Calculated properties

| compound | symmetry | functional | result |
|---|---|---|---|
| BaSr2Zn3O6 | C2 | HSE | density 5.304 g/cm³; mean distance to the nearest neighbour 2.076 Å; lattice constant a 10.03 Å; lattice constant b 5.708 Å; lattice constant c 6.614 Å; β of the conventional cell 90.78 ° |
| Cs₄Cu₃NiAs₄ | P1 | r²SCAN | density 4.795 g/cm³; mean distance to the nearest neighbour 2.713 Å; lattice constant a 7.295 Å; lattice constant b 7.914 Å; lattice constant c 7.920 Å; mean distance from Cu to its 5 nearest neighbours 2.409 Å |
| HfZr₃Ti₄Al₆ | Imm2 | r²SCAN | density 5.354 g/cm³; mean distance to the nearest neighbour 2.686 Å; lattice constant a 5.271 Å; lattice constant b 10.38 Å; lattice constant c 9.130 Å; mean distance from Hf to its 15 nearest neighbours 3.119 Å |
| Hf₄ZrSSe₉ | Cm | r2SCAN+D3(BJ) | density 6.874 g/cm³; mean distance to the nearest neighbour 2.636 Å; lattice constant a 32.37 Å; lattice constant b 3.743 Å; lattice constant c 6.172 Å; β of the conventional cell 90.13 ° |